Computed values

| crystal | theory | remark | log10 k_fwd (s⁻¹) at 200 °C | log10 k_fwd (s⁻¹) at 300 °C | log10 k_fwd (s⁻¹) at 400 °C | log10 of the reverse rate constant in s⁻¹ at 300 °C, per site at unit coverages |
|---|---|---|---|---|---|---|
| the reaction Ru(cyclo[C(CHCH3)CHCHCHCH])(EtCp)* → Ru(EtCp)* + cyclo[C(CHCH3)CHCHCHCH]* on Ru(10-11) | harmonic transition-state theory on RPBE//rev-vdW-DF2 | close to its periodic image, so may depend on the cell's size; no saddle, and the path may rise further | 1.7 | 3.8 | 5.3 | -7.3 |
| CHCO(ads) → CH(ads) + CO(ads) on Mo(321) | harmonic transition-state theory on optB88-vdW//rev-vdW-DF2 | the same calculation in rev-vdW-DF2 missed its lab check on barriers; the saddle has no imaginary mode on a rigid slab | 5.6 | 7.0 | 8.0 | 5.0 |